{"formula": "orthorhombic Ti₂NaO₄", "sg": "Pnma, orthorhombic", "case": "double counting: fixed, bands: r2scan, kelvin: 600", "xc": "r2SCAN+DMFT at 600 K with a fixed double counting, paramagnetic", "DMFT-calculated electronic gap of the paramagnet [eV]": 0.0, "largest screened local moment along one axis from paramagnetic DMFT [Bohr magnetons]": 0.30, "maximum instantaneous local moment along a single axis (DMFT) [Bohr magnetons]": 1.26}
{"formula": "HoFeAl5", "sg": "P4/mmm", "xc": "PBEsol+DMFT at 600 K with a fixed double counting, paramagnetic", "remark": "4f levels left out; 4f moments left out", "DMFT-calculated electronic gap of the paramagnet [eV]": 0.0, "m*/m_DFT from DMFT": 1.30, "DMFT Sommerfeld coefficient Cel/T per formula unit [mJ/(mol K²)]": 8.8, "maximum instantaneous local moment along a single axis (DMFT) [Bohr magnetons]": 1.70, "largest screened local moment along one axis from paramagnetic DMFT [Bohr magnetons]": 0.30}
{"formula": "Sr2RuNbO6", "sg": "I4/m", "case": "u: 3.0, j: 0.1, double counting: following, bands: pbesol, kelvin: 600", "xc": "PBEsol+DMFT at 600 K with U = 3 eV and J = 0.1 eV, paramagnetic", "DMFT-calculated electronic gap of the paramagnet [eV]": 0.0, "m*/m_DFT from DMFT": 2.15, "DMFT Sommerfeld coefficient Cel/T per formula unit [mJ/(mol K²)]": 34.8, "largest screened local moment along one axis from paramagnetic DMFT [Bohr magnetons]": 0.66, "maximum instantaneous local moment along a single axis (DMFT) [Bohr magnetons]": 1.34}
{"formula": "monoclinic Ga₃Co₂La₃", "sg": "C2/m, monoclinic", "xc": "r2SCAN+DMFT at 600 K with a fixed double counting, paramagnetic", "DMFT-calculated electronic gap of the paramagnet [eV]": 0.0, "m*/m_DFT from DMFT": 1.13, "maximum instantaneous local moment along a single axis (DMFT) [Bohr magnetons]": 1.39, "largest screened local moment along one axis from paramagnetic DMFT [Bohr magnetons]": 0.10}
{"formula": "ScNi4As2", "sg": "P42/mnm", "case": "double counting: fixed, bands: r2scan, kelvin: 600", "xc": "r2SCAN+DMFT at 600 K with a fixed double counting, paramagnetic", "DMFT-calculated electronic gap of the paramagnet [eV]": 0.0, "m*/m_DFT from DMFT": 1.36, "DMFT Sommerfeld coefficient Cel/T per formula unit [mJ/(mol K²)]": 13.6, "largest screened local moment along one axis from paramagnetic DMFT [Bohr magnetons]": 0.07, "maximum instantaneous local moment along a single axis (DMFT) [Bohr magnetons]": 0.98}
{"formula": "rhombohedral Fe₃MnSi₄", "sg": "R3, rhombohedral", "xc": "r2SCAN+DMFT at 600 K with a fixed double counting, paramagnetic", "DMFT-calculated electronic gap of the paramagnet [eV]": 0.0, "m*/m_DFT from DMFT": 1.47, "maximum instantaneous local moment along a single axis (DMFT) [Bohr magnetons]": 1.83, "largest screened local moment along one axis from paramagnetic DMFT [Bohr magnetons]": 0.46}
{"formula": "hexagonal Fe₂Mn₃Si₃", "sg": "P6₃/mcm, hexagonal", "case": "j: 0.95, double counting: fixed, kelvin: 600", "xc": "r2SCAN+DMFT at 600 K with J = 0.95 eV and a fixed double counting, paramagnetic", "DMFT-calculated electronic gap of the paramagnet [eV]": 0.0, "largest screened local moment along one axis from paramagnetic DMFT [Bohr magnetons]": 2.60, "maximum instantaneous local moment along a single axis (DMFT) [Bohr magnetons]": 3.03}
{"formula": "orthorhombic Fe₅B₂", "sg": "Cmmm, orthorhombic", "xc": "PBEsol+DMFT at 600 K with a fixed double counting, paramagnetic", "DMFT-calculated electronic gap of the paramagnet [eV]": 0.0, "DMFT instantaneous local magnetic moment [Bohr magnetons]": 2.468, "DMFT local moment m_loc on long timescales [Bohr magnetons]": 2.01}